We ran LDA on r2SCAN+rVV10 geometries on an unsupported (111) nanosheet comprising 5 cationic layers of orthorhombic Pca21-ZrO₂ (bulk P ∥ c, 1×2 cell, 1 × [F⁻(ads) on the +P face, substitutional F_O on the −P face] per 92 Å² cell) (remark: not checked against measurements; includes the effect of the field from its faces' net charge) and found that its slab excess energy over the bulk crystal and isolated HF and H₂O at 0 K, divided by the combined area of both faces is 1.214 J/m2, its total energy referenced to the monoclinic (P21/c) bulk crystal and isolated HF and H₂O at T = 0 K is 386.8 meV per cation and its ΔE_rxn per surface charge pair for bare slab + HF → modified slab + H₂O is -3.656 eV.
We ran one-shot HSE06 on r2SCAN+rVV10 orbitals and geometries on an unsupported (101) nanosheet comprising 8 cationic layers of orthorhombic Pca21-HfO₂ (polar axis [001], (1×2) surface cell of 73 Å² with 3 × (OH⁻ adsorbed on the P+ surface, H⁺ on the P− surface)) (remark: not checked against measurements; includes the effect of the field from its faces' net charge) and found that its surface excess energy per unit area relative to the parent crystal and gaseous H₂O at 0 K, averaged over both sides is 1.159 J/m2, its total energy referenced to the bulk monoclinic (P21/c) crystal and isolated H₂O molecules at T = 0 K is 400.9 meV per cation and its H₂O adsorption energy per pair of charges placed on the faces, relative to the clean slab (negative if exothermic) is -2.339 eV.
We ran LDA on r2SCAN+rVV10 geometries on an unsupported (111) nanosheet comprising 5 cationic layers of orthorhombic Pca21-Hf₀.₅Zr₀.₅O₂ (polar axis [001], Hf planes alternating with Zr planes, O → 2 F substitution at a coverage of 4 per 45 Å² on each surface) (remark: not checked against measurements; includes the effect of the field from its faces' net charge) and found that its slab excess energy over the bulk crystal and isolated HF and H₂O at 0 K, divided by the combined area of both faces is -0.944 J/m2, its total energy referenced to the monoclinic (P21/c) bulk crystal and isolated HF and H₂O at T = 0 K is -224.1 meV per cation and its E_sub per substitution of 2 F for one O on the pristine slab, using HF and producing H₂O (negative when energetically favoured) is -1.795 eV.